Simulation summary

Within r²SCAN+rVV10, monoclinic (P21/c) Hf0.5Zr0.5O2 with Sc on 6.25% of the cation sites and F on 3.12% of the anion sites (stress-free, one quasi-random Hf15Zr15Sc2O62F2 cell) (remark: not checked against measurements) is found to have a Hill average of the bulk modulus, KH of 186 GPa and a modulus of rigidity (Hill average) of 96 GPa. the reaction Al(CH3CH(CH2)CH3)2* + TiCl4* → Al(CH3CH(CH2)CH3)2Cl* + TiCl3* on Al-terminated Al3Ti(110) was studied in harmonic transition-state theory on rev-vdW-DF2 (remark: this method missed its lab check on barriers; further bonds break past the saddle), where its log10 of the forward rate coefficient in s⁻¹ per surface site at 200 °C, for unit coverages of the reactants equals 5.7, its log10 of the forward rate coefficient in s⁻¹ per surface site at 300 °C, for unit coverages of the reactants equals 6.9, its log10 of the forward rate coefficient in s⁻¹ per surface site at 400 °C, for unit coverages of the reactants equals 7.7 and its log10 of the site-normalized backward rate constant in s⁻¹ at unit coverages, 300 °C equals 9.5. CH2CCHCCH2 adsorbed on Mo(111) was studied in optB88-vdW//rev-vdW-DF2 (remark: the same calculation in rev-vdW-DF2 missed its lab check), where its ΔE_form (ref. CH4(g) and H2(g)) equals 3.96 eV. Within PBE0-D3(BJ)//ωB97X-D3(BJ), the gas-phase dissociative ionization e⁻ + CClBrI2 → CClI2 + Br⁺ + 2 e⁻ is found to have an Eth (thermochemical, 0 K) of 13.85 eV. Within r²SCAN+rVV10, polar orthorhombic ZrO2 (space group 29) with cation-site Ca at 3.12% and compensating O vacancies on 1.56% of the O sublattice ((111) layer under equibiaxial strain of 0%, one Zr31CaO63 special quasi-random cell, domain-wall-free switching through Pbcm with oxygen displaced across the cation layers) is found to have a saddle-point volume per cation site of 33.47 Å^3 and a computed energy gap (at the transition state) of 3.75 eV. the 180° domain wall on (100) in tetragonal BaTiO3 (at -2.5% biaxial strain across the polar axis) was studied in r²SCAN (remark: the same calculation in r2SCAN+rVV10 missed its lab check), where its domain wall width (2ξ, tanh profile) equals 2.2 angstrom. the gas-phase dissociative electron attachment e⁻ + TiCl(NMe2) → Ti(NMe2) + Cl⁻ was studied in B2GP-PLYP-D3(BJ)//ωB97X-D3(BJ) (remark: not checked against measurements; a ground state's spin is unsure), where its Eth (thermochemical, 0 K) equals 1.66 eV. H2S adsorbed on a bare TiSi2 (C54) (001) slab (0.64 intact molecules per nm²) was studied in r²SCAN+rVV10 (remark: the thin slab distorts; the surface is metastable, as it has a lower form; at best metastable, as a reacted form is lower in r2SCAN+rVV10), where its substrate deformation energy E_def,sub equals 0.02 eV, its adsorbate contribution to the deformation energy equals 0.00 eV, its interaction energy between the distorted adsorbate and distorted surface equals -0.94 eV, its Ec^nl contribution to E_ads equals -0.17 eV, its zero-point vibrational energy difference upon adsorption equals 0.07 eV and its ω_max of the adsorbate (harmonic) equals 2617 cm⁻¹. Within LAK on r²SCAN geometries, an In atom (bonded to 5 O; to 6 O without the defect; 2.15 Å from the defect) at an O vacancy (charge 0; the missing O was bonded to 3 In and 1 Zn; nearest metals Zn at 1.9 Å, In at 2.0 Å, In at 2.1 Å, In at 2.3 Å and In at 3.7 Å) in amorphous In-Ga-Zn-O (In:Ga:Zn = 4:1:1) (remark: such values missed their lab check, which had only other elements; a learned potential made the glass; it may ionize in a larger cell) is found to have a nuclear quadrupole interaction constant C_Q(¹¹⁵In) of 156 MHz. One HF molecule in densified non-crystalline SiO2 (static geometry at the minimum-energy site of one simulation cell, centre 2.82 Å from the closest atom of the guest-free glass, closest contact H···O = 1.80 Å) was studied in r²SCAN+rVV10 (remark: the glass is a bond-switching model), where its highest harmonic frequency of the guest (host atoms fixed) equals 3670 cm⁻¹, its guest harm. vib. freq. (2nd highest, glass fixed) equals 660 cm⁻¹, its 3rd highest harmonic vibrational wavenumber of the guest in the rigid glass equals 560 cm⁻¹, its 4th largest harmonic wavenumber of the guest species with the host immobilized equals 150 cm⁻¹, its 5th largest harmonic wavenumber of the guest species with the host immobilized equals 100 cm⁻¹ and its 6th largest harmonic wavenumber of the guest species with the host immobilized equals 80 cm⁻¹. a single tin solute atom on a substitutional site 3.9 Å below the (100) surface of palladium was studied in r²SCAN+rVV10 on rescaled rev-vdW-DF2 geometries (remark: the same calculation in rev-vdW-DF2 missed its lab check on pure metals), where its substitution energy referenced to solid α-Sn and solid Pd equals -2.37 eV. A Zn atom (bonded to 4 O at 1.95 to 2.08 Å) in a-InGaZnO4 (cooling rate 270 K/ps) (non-defective cell, melt-quench realization 2) was studied in HSE06 on r²SCAN geometries (remark: such values missed their lab check; a learned potential made the glass), where its ⁶⁷Zn NMR quadrupolar coupling parameter C_Q equals 24.2 MHz. Within DFT-LDA, polar orthorhombic ZrO2 (No. 29) with Y on 12.5% of cation sites, filling adjacent cation planes perpendicular to the b axis one after another, and compensating vacancies on 3.12% of O sites (stress: 0, cell: Zr28Y4O62, polarization switching: homogeneous, path: via tetragonal) (remark: not checked against measurements; the polar phase is strongly distorted; includes an atom's hop to another site) is found to have an energy barrier for polarization reversal of 3.6 meV per formula unit and an energy difference between the reversed and initial states at fixed dopant positions of 0.0 meV per formula unit. Within ωB97M-V//r²SCAN+rVV10, the etch step HBr(g) → Br (on 1 Hf) + H (on 1 O) (HBr splitting its H-Br bond, starting over Hf and O) on hydroxyl-terminated m-HfO2(-111) with 2.3 terminal and 2.3 bridging OH groups per nm² (1.31 nm² surface cell) (remark: not checked against measurements) is found to have an adsorption energy of the reactant in the initial state, negative when bound of -0.55 eV and an energy change from the separated reactants to the product of -1.72 eV. Within r²SCAN+rVV10//rev-vdW-DF2, the reaction Ti(Cp)* → Ti(cyclo[CCHCHCHCH])* + H* on Al-terminated γ-TiAl(110) (remark: the same calculation in rev-vdW-DF2 missed its lab check; the energy of spin polarization is rev-vdW-DF2's; the slab's lower magnetic state isn't used) is found to have an ETS − EIS, with the adsorbed reactant as initial state of 1.79 eV. ferroelectric Pca21-phase ZrO2 with uncompensated V_O (3.12% of O sites) ((001) film, biaxial misfit strain +2%, Zr32O62 computational cell, one domain, axis 1 longest, P defined relative to fluorite and pointing along axis 3) was studied in DFT-LDA (remark: not checked against measurements), where its elastic constant C11 equals 321 GPa, its elastic constant C22 equals 353 GPa, its elastic constant C33 equals 286 GPa, its elastic constant C23 equals 104 GPa, its elastic constant C13 equals 95 GPa and its elastic constant C12 equals 115 GPa. The band of the less bonded N-H stretch of hydrogen-bonded NH2 bonded to Si (one mode per cell) at the reacting site after the step N-H* + Hf(NMe2)4 → N-Hf(NMe2)3* + HNMe2 on β-Si3N4(0001) with 6.0 NH2/nm² and 6.0 NH/nm² (cell area 1.5 nm²) was studied in r²SCAN+rVV10 (remark: such values missed their lab check in r2SCAN+rVV10; the product may have lower forms; rough for a hydrogen-bonded group), where its anharmonic frequency (Morse estimate) equals 3413 cm⁻¹. the gas-phase dissociation MoCl2(NH2) → MoCl(NH2) + Cl was studied in ωB97M-V//ωB97X-D3(BJ) (remark: not checked against measurements), where its bond dissociation energy (BDE) at 0 K equals 4.21 eV. Within ωB97M-V//ωB97X-D3(BJ), gaseous RuCpEt(CO)2 (name: dicarbonyl(cyclopentadienyl)(ethyl)ruthenium) (remark: not checked against measurements) is found to have a vertical IE of 8.13 eV, an adiabatic IE of 7.60 eV, an electron affinity (adiabatic) of 0.09 eV and an E(neutral) − E(anion) at the anion's equilibrium geometry of 0.96 eV. the reactant complex of the gas-phase reaction Hf(CH3O)3Cp + SiF(OH)(OSiH3)2 → Hf(OSiF(OSiH3)2)(CH3O)2Cp + CH3OH (singlet; second reactant: a molecular model of a silanol beside a fluoride; surface modeled: silica) was studied in r²SCAN-D4//ωB97X-D3(BJ) (remark: not checked against measurements), where its 298 K enthalpy referenced to the isolated reactants equals -55.8 kJ/mol. Within rev-vdW-DF2//PBE0-D3(BJ), the gas-phase reaction Sc(Me-amd)3 → Sc(CH3NC(CH2)NCH3)(Me-amd) + HMe-amd (HMe-amd: N,N'-dimethylacetamidine, Me-amd: N,N'-dimethylacetamidinate) (remark: the same calculation in ωB97M-V missed its lab check on main-group barriers; the saddle lies below the separated products) is found to have an activation enthalpy of an individual reaction step at 298 K of 143.1 kJ/mol. Within transition-state theory on r²SCAN-D4//PBE0-D3(BJ), the gas-phase reaction Sc(NEtMe)3 + NH3 → Sc(NH2)(NEtMe)2 + HNEtMe (remark: not checked against measurements; the saddle lies below the separated products; the reactants first form a complex; the barrier from the reactants' complex may be much higher; at the collision or kT/h limit) is found to have a log10(k_obs/s⁻¹) under pseudo-first-order conditions, 100 Pa co-reactant, 400 °C of 6.9. Within r²SCAN+rVV10, the WSe2/H-WSTe heterobilayer (AbA CbC stacking, Janus layer S–W–Te, all listed bottom to top) (stacking listed bottom to top, anions in uppercase, layers strained to a common in-plane lattice constant) (remark: not checked against measurements) is found to have a valence band edge Ev at the zone centre relative to the vacuum above the top surface of -3.799 eV, a fraction of the VBM probability density in layer 1 from the bottom of 60 %, a fraction of the VBM probability density in layer 2 from the bottom of 40 %, a CB edge position (0.56 of the way from the zone centre to K) vs. top vacuum level of -3.050 eV, a layer 1 contribution to the CBM (layers counted from the bottom) of 3 % and a layer 2 contribution to the CBM (layers counted from the bottom) of 97 %. Ga-doped wurtzite AlN with Ga on 83.3% of cation sites (fully relaxed, single Ga40Al8N48 SQS, single domain) was studied in r²SCAN (remark: not checked against measurements), where its elastic constant C11 equals 368 GPa, its elastic constant C12 equals 133 GPa, its elastic constant C13 equals 96 GPa, its elastic constant C33 equals 401 GPa and its elastic constant C44 equals 101 GPa. Within HSE06 on r²SCAN geometries, a Ga atom (bonded to 4 O; 3.54 Å from the defect) at an O vacancy holding one H (charge +1; as H on metal; the missing O was bonded to 3 Ga; nearest metals Ga at 1.7 Å, Ga at 1.8 Å, Ga at 2.2 Å, Ga at 3.5 Å and Ga at 3.5 Å) in a-GaZnO (Ga:Zn = 5:1) (remark: such values missed their lab check; a learned potential made the glass) is found to have a ⁷¹Ga quadrupole coupling constant (C_Q) of -19.9 MHz. Within CCSD(T)//ωB97X-D3(BJ), the gas-phase ion-pair formation e⁻ + MoCl2(OH) → MoCl(OH)⁺ + Cl⁻ + e⁻ (remark: not checked against measurements) is found to have an Eth (thermochemical, 0 K) of 8.46 eV. dissociation of adsorbed CH3CH(CH3)NCHCNC(CH3)CH3 into CH3CH(CH3)NCHCNC(CH2)CH3* and H* on Si-terminated NiSi2(111) was studied in rev-vdW-DF2 (remark: this method missed its lab check), where its ETS − EIS, with the adsorbed reactant as initial state equals 0.80 eV. missing O atom with 2 H atoms added, near the boundary of amorphous Al2O3 on amorphous InGaZnO4 (1.5 Å deep in a-InGaZnO4, measured from interface 1) was studied in r²SCAN (remark: one site in one model; one charge is only metastable; the passivant doesn't stay bonded at the defect; includes a wider rearrangement of the stack; the same calculation in HSE06 missed its lab check), where its (+4/+3) charge transition level above the a-InGaZnO4 VBM equals 2.83 eV. Within HSE06 on r²SCAN+rVV10 geometries, zincblende AlN doped with O on 12.5% of anion sites and compensated by vacancies on 4.17% of cation sites (no applied stress or strain, modeled with an Al46N42O6 cell) (remark: not checked against measurements) is found to have a valence-band-edge shift from the wurtzite phase, referenced to the anions of 0.09 eV and a CBM relative to wurtzite CBM (aligned at the anions) of -0.94 eV. Within r²SCAN+rVV10 on r²SCAN geometries, an extra In atom in amorphous Al2O3 (Fermi level at mid-gap) (remark: not checked against measurements; a learned potential made the glass) is found to have a lowest-energy charge state of 1 e. the aqueous cleavage of the Zn-O bond of Zn(OH)(H2O)2-OGa(OH)2(H2O) (a cluster model of an oxide of In, Ga, Zn or Sn, such as IGZO or ITO) by water (3 further explicit waters, in pure water, hydrolysis) was studied in ωB97M-V/SMD//B3LYP-D4 (remark: this method missed its lab check; the change with temperature is unreliable; the metal has fewer neighbors than in many solids, so may react far more easily than its film; the metal may hold too few waters; ωB97M-V's barriers on metals are below measured ones; forms with a further bridge, which can be much lower, were left out), where its Gibbs free energy of activation ΔG‡ at 80 °C for the greatest climb from the reactants or any previously reached minimum equals 35.1 kJ/mol, its log₁₀(k_TST/s⁻¹) per bond (pure H₂O, 80 °C) equals 7.7, its Gibbs free energy of activation ΔG‡ at 160 °C for the greatest climb from the reactants or any previously reached minimum equals 50.0 kJ/mol and its log₁₀(k_TST/s⁻¹) per bond (pure H₂O, 160 °C) equals 6.9. the short-circuited Rh(111)/Pca2_1-ZrO2(001)/Rh(111) heterostructure (single-domain film of 8 cation layers, sharp interfaces, fcc Rh electrodes strained to the film lattice, P relative to cubic fluorite) was studied in PBEsol on r²SCAN+rVV10 geometries (remark: not checked against measurements), where its internal electric field along the film normal (positive along the polarization) equals 2.0 MV/cm.